Calculated properties

Ba2Mn2F11 (P3_2)
functional: r²SCAN+U
electrons per atom (filled shells, Ba 5p): 6.0
band centre from the valence band top (filled shells, Ba 5p): -10.09 eV
electrons per atom (filled shells, Mn 3d): 4.7
band centre from the valence band top (filled shells, Mn 3d): -4.34 eV
electrons per atom (filled shells, F 2p): 5.7
band centre from the valence band top (filled shells, F 2p): -3.46 eV

Na2GeO2(OH)2·5H2O (P21)
functional: r²SCAN+rVV10
electron mass (along b): 0.49 m_e
electron mass (at 5° from a): 0.51 m_e
electron mass (at 5° from the normal to the ab plane): 0.66 m_e

Pd6GeSb2 (P-62m)
functional: DFT-r2SCAN
field gradient Vzz (Ge): -2.58 ×10²¹ V/m²
field gradient's asymmetry (Ge): 0.00
quadrupole coupling size (Ge): 12.2 MHz
highest NQR line (Ge): 2.04 MHz
field gradient Vzz (Sb): 12.7 ×10²¹ V/m²
field gradient's asymmetry (Sb): 0.00

Sr2CaSbO6 (P2_1/c)
functional: DFT-r2SCAN
formation energy: -2.53 eV/atom

ZnSnP2O7 (P-1)
functional: DFT-r2SCAN
mean Bader basin volume (Zn): 11.6 Å³
mean Bader basin volume (Sn): 22.2 Å³
mean Bader basin volume (P): 2.8 Å³
mean Bader basin volume (O): 16.5 Å³

CoPt6Cu (P4/mmm)
functional: DFT-r2SCAN
largest spin moment within a sphere: 2.33 μB

Cu2PSe4 (I-42m)
functional: DFT-r2SCAN
mean Bader charge (Cu): 0.47 e
mean Bader charge (P): 0.47 e
mean Bader charge (Se): -0.35 e

NbPt12In3 (P4/mmm)
functional: DFT-r2SCAN
mean Bader charge (Nb): 1.76 e
mean Bader charge (Pt): -0.43 e
mean Bader charge (In): 1.12 e

Ba3Ir2Si4 (C2/m)
functional: DFT-r2SCAN
formation energy: -0.69 eV/atom

Sc5SnTe5 (C2/m)
functional: r²SCAN+rVV10
states at the Fermi level per eV per atom of its element (Sc 3d): 0.49
states at the Fermi level per eV per atom of its element (Sn 5s): 0.001
states at the Fermi level per eV per atom of its element (Sn 5p): 0.083
states at the Fermi level per eV per atom of its element (Te 5s): 0.001
states at the Fermi level per eV per atom of its element (Te 5p): 0.040

Na4Pa3UN8 (R-3m)
functional: DFT-r2SCAN
electron density of states mass: 14 m_e
effective density of conduction states at 300 K: 1.3e+21 per cm³
distance to the next conduction band of its spin: 0.00 eV
hole density of states mass: 19 m_e
effective density of valence states at 300 K: 2e+21 per cm³
distance to the next valence band of its spin: 1.07 eV

Rb2LaReN4 (I-4)
functional: DFT-HSE06
calculated band gap: 2.88 eV